1. F⁻ formation from gaseous TiF4(PH3) by electron-induced ion-pair dissociation, leaving TiF3(PH3)⁺: PBE0-D3(BJ)//ωB97X-D3(BJ) (remark: not checked against measurements) 0 K thermochemical limit for the reaction 9.43 eV
2. dissociative electron attachment to gas-phase Si3Cl8 forming SiCl3⁻ and Si(SiCl3)Cl2, parent molecule: octachlorotrisilane: ωB97M-V//ωB97X-D3(BJ) (remark: not checked against measurements) 0 K thermochemical limit for the reaction 0.22 eV
3. negative-ion formation pathway As(OH) + e⁻ → OH⁻ + As in the gas phase: B2GP-PLYP-D3(BJ)//ωB97X-D3(BJ) (remark: not checked against measurements) 0 K thermochemical limit for the reaction 1.46 eV
4. gas-phase dissociative ionization e⁻ + MoCl4(OiPr) → MoCl3(OiPr)⁺ + Cl + 2 e⁻: ωB97M-V//ωB97X-D3(BJ) (remark: not checked against measurements) 0 K thermochemical limit for the reaction 10.27 eV
5. the gas-phase dissociative electron attachment e⁻ + InI3 → InI2 + I⁻: PBE0-D3(BJ)//ωB97X-D3(BJ) (remark: not checked against measurements) 0 K thermochemical limit for the reaction -0.43 eV
6. gas-phase dissociative electron attachment e⁻ + AlMe2(OAc) → AlMe(OAc) + CH3⁻: ωB97M-V//ωB97X-D3(BJ) (remark: not checked against measurements) 0 K thermochemical limit for the reaction 3.77 eV
7. the gas-phase dissociative electron attachment e⁻ + WO3 → WO2⁻ + O: PBE0-D3(BJ)//ωB97X-D3(BJ) (remark: not checked against measurements) 0 K thermochemical limit for the reaction 3.99 eV
8. gas-phase dissociative ionization e⁻ + Al(nPr)Cl2 → Al(nPr)Cl⁺ + Cl + 2 e⁻: PBE0-D3(BJ)//ωB97X-D3(BJ) (remark: not checked against measurements) 0 K thermochemical limit for the reaction 11.56 eV
9. the gas-phase dissociative ionization e⁻ + Ru(CO)3(py) → Ru(CO)3 + pyridine⁺ + 2 e⁻, py: pyridine: PBE0-D3(BJ)//ωB97X-D3(BJ) (remark: not checked against measurements) 0 K thermochemical limit for the reaction 10.57 eV
10. gas-phase dissociative electron attachment e⁻ + ZnEt(NCO) → ZnEt⁻ + NCO: r²SCAN-D4//ωB97X-D3(BJ) (remark: not checked against measurements) 0 K thermochemical limit for the reaction 3.72 eV
11. gas-phase dissociative electron attachment e⁻ + SnCl2(SMe2) → SnCl(SMe2) + Cl⁻: r²SCAN-D4//ωB97X-D3(BJ) (remark: not checked against measurements) 0 K thermochemical limit for the reaction 0.47 eV
12. appearance of O⁺ from gaseous CF3CO under electron impact (co-products: CF3C + 2 e⁻), parent molecule: trifluoroacetyl radical: r²SCAN-D4//ωB97X-D3(BJ) (remark: not checked against measurements) 0 K thermochemical limit for the reaction 21.89 eV
13. gas-phase dissociative electron attachment e⁻ + RuCpMe(CO) → RuCp(CO) + CH3⁻: B2GP-PLYP-D3(BJ)//ωB97X-D3(BJ) (remark: not checked against measurements) 0 K thermochemical limit for the reaction 2.65 eV
14. gas-phase dissociative electron attachment e⁻ + SiF3(OMe) → SiF3⁻ + OCH3: B2GP-PLYP-D3(BJ)//ωB97X-D3(BJ) (remark: not checked against measurements) 0 K thermochemical limit for the reaction 3.07 eV
15. gas-phase dissociative electron attachment e⁻ + AlH2(nPr) → AlH(nPr)⁻ + H: CCSD(T)//ωB97X-D3(BJ) (remark: not checked against measurements) 0 K thermochemical limit for the reaction 2.52 eV
16. the gas-phase dissociative ionization e⁻ + Ge(CH2SiMe3)Cl3 → Ge(CH2SiMe3)Cl2 + Cl⁺ + 2 e⁻: ωB97M-V//ωB97X-D3(BJ) (remark: not checked against measurements) 0 K thermochemical limit for the reaction 16.98 eV